Computed values

Crystal	Symmetry	System	Functional	Remark	Result
HfTi3N4	I4/mmm	neutral Ti vacancy (site 2 of 2), 32-atom cell	MS-B86bl	-	density of states within about 0.4 eV of the Fermi energy 0.363 states/eV per atom
Zr2Nb2C3	R-3m	neutral Zr vacancy, supercell of 28 atoms	HSE06	-	density of states within about 0.4 eV of the Fermi energy 0.383 states/eV per atom
Ag5Cu	Cm	-	MEAM (force field)	-	bulk modulus B 118 GPa
LaPdZn	Pnma	-	PBEsol	-	density of states within about 0.4 eV of the Fermi energy 0.653 states/eV per atom; GH 18.35 GPa; VRH Young's modulus 51.30 GPa; Hill-averaged Poisson ratio 0.398; isotropic aggregate VP 3.609 km/s; aggregate shear-wave velocity VS 1.488 km/s
ordered Co2Si0.5Ge0.5	Pmn2_1	-	LDA	doubtful: it includes the strain energy of another functional's geometry	formation energy per atom -0.42 eV per atom
AgC4N3	Ima2	-	LDA	-	computed E_gap 3.28 eV
Sc2PdPt8Bi	I4/mmm	far configuration	HSE06	-	density of states within about 0.4 eV of the Fermi energy 0.400 states/eV per atom
Hg2TeO4	P2/c	-	mBJ	-	electron band mass 0.31 m0
TaVO5	Pmc21	-	GW (G0W0@r²SCAN)	-	computed maximum gap around the Fermi energy 3.049 eV; computed HOMO-LUMO gap 3.049 eV
ordered Ge0.25Si0.75	Pmmn	(100) surface, H-passivated thin film, t = 11.7 Å	r2SCAN	-	computed smallest valence-to-conduction band gap at the same k-point 1.201 eV
SrRh2SiGe	I4mm	neutral Rh vacancy, 25-atom supercell, elemental reference states	HSE06	doubtful: it includes the strain energy of another functional's geometry	E_form 2.79 eV
PtBr2I2	C2/m	Cr-for-Pt substitution, 1/5 substitution	mTASK	doubtful: the moment doesn't fit the electron count, so bands are partly filled on this k-mesh	net spin magnetization integrated over the cell 2.154 Bohr magnetons; maximum site-projected spin moment 3.517 Bohr magnetons